First-principles data

PET-OMat-S (machine-learned potential) predicts that TaAu2 (Cmmm) has a bulk modulus B of 182 GPa.
PET-OMat-S (machine-learned potential) predicts that rhombohedral Ga₂Al₅Sb₇ (No. 160) has a bulk modulus B of 48 GPa.
DFT (PBEsol) predicts that trigonal Pd₂Cu₇ (No. 162) has a bulk modulus B of 176 GPa.
DFT (PBEsol) gives tetragonal La₅P₄S (No. 139) a bulk modulus B of 81 GPa.